LaAgAsF, thin (100)-oriented layer, ~8 Å thick, indexed on the ordered crystal's axes, outermost F replaced by H / DFT (PBEsol) / out-of-plane distance between the outermost atoms 7.035 Å / nearest-neighbor distance between a substituted site and the rest of the film 2.407 Å
CdAt2, neutral missing At atom in a sheet, supercell of 36 atoms / r2SCAN meta-GGA / out-of-plane distance between the outermost atoms 3.770 Å / mean outward relaxation of the nearest neighbours around the defect 0.372 Å / largest host-atom relaxation distance 0.373 Å